Computed values

orthorhombic B4VZr (Pbam) was studied in r²SCAN, where its minimum B–B interatomic distance equals 1.71 Å, its minimum V–B interatomic distance equals 2.25 Å and its minimum Zr–B interatomic distance equals 2.53 Å.
Within r²SCAN, CaZrAs (I4/mmm) is found to have a minimum Zr–As interatomic distance of 2.93 Å and a minimum Ca–As interatomic distance of 3.04 Å.
cubic FO4SeTl3 (P-43m) was studied in r²SCAN, where its minimum Se–O interatomic distance equals 1.65 Å, its minimum Tl–F interatomic distance equals 2.84 Å and its minimum Tl–O interatomic distance equals 2.84 Å.
Within r2SCAN+U, monoclinic F7Fr2U (C2/c) is found to have a minimum U–F interatomic distance of 2.15 Å and a minimum Fr–F interatomic distance of 3.05 Å.
orthorhombic AlHfMo (Pnma) was studied in r²SCAN, where its minimum Mo–Al interatomic distance equals 2.61 Å and its minimum Hf–Al interatomic distance equals 2.80 Å.
trigonal BaCl6V2 (P-31m) was studied in r2SCAN+U+rVV10, where its minimum V–Cl interatomic distance equals 2.50 Å and its minimum Ba–Cl interatomic distance equals 3.05 Å.
Within r2SCAN+rVV10, SrSc2Se4 (P2/m) is found to have a minimum Sc–Se interatomic distance of 2.66 Å and a minimum Sr–Se interatomic distance of 3.04 Å.
tetragonal La3MgZn2 (P4/mmm) was studied in r²SCAN, where its minimum La–Zn interatomic distance equals 3.20 Å and its minimum La–Mg interatomic distance equals 3.48 Å.
Within r²SCAN, orthorhombic Ga2LuNi (Cmcm) is found to have a minimum Ni–Ga interatomic distance of 2.46 Å and a minimum Lu–Ni interatomic distance of 2.77 Å.
rhombohedral In2Sc5 (R-3m) was studied in r²SCAN, where its minimum Sc–In interatomic distance equals 2.93 Å.
Within r²SCAN, tetragonal Ge3Ti4V (I4/mcm) is found to have a minimum Ge–Ge interatomic distance of 2.51 Å, a minimum V–V interatomic distance of 2.51 Å, a minimum V–Ge interatomic distance of 2.55 Å and a minimum Ti–Ge interatomic distance of 2.65 Å.
triclinic C8H10FeN4O6S2 (P-1) was studied in r2SCAN+rVV10, where its minimum O–H interatomic distance equals 0.98 Å, its minimum N–H interatomic distance equals 1.03 Å, its minimum C–H interatomic distance equals 1.08 Å, its minimum C–O interatomic distance equals 1.27 Å, its minimum C–N interatomic distance equals 1.35 Å and its minimum C–S interatomic distance equals 1.69 Å.
Within r²SCAN, orthorhombic Cu3PdY4 (Pmm2) is found to have a minimum Cu–Cu interatomic distance of 2.68 Å, a minimum Pd–Cu interatomic distance of 2.76 Å, a minimum Y–Cu interatomic distance of 2.86 Å and a minimum Y–Pd interatomic distance of 2.92 Å.
Within r2SCAN+U, triclinic CoCu2O24P6Ti3 (P1) is found to have a minimum P–O interatomic distance of 1.48 Å, a minimum Ti–O interatomic distance of 1.86 Å, a minimum Co–O interatomic distance of 1.98 Å and a minimum Cu–O interatomic distance of 2.00 Å.
rhombohedral CeNa4Np3S8 (R-3m) was studied in r²SCAN, where its minimum Np–S interatomic distance equals 2.83 Å, its minimum Ce–S interatomic distance equals 2.85 Å and its minimum Na–S interatomic distance equals 2.94 Å.
Within r2SCAN+rVV10, monoclinic Ba2CaLaSe4 (P2/m) is found to have a minimum Ca–Se interatomic distance of 3.02 Å, a minimum La–Se interatomic distance of 3.04 Å and a minimum Ba–Se interatomic distance of 3.24 Å.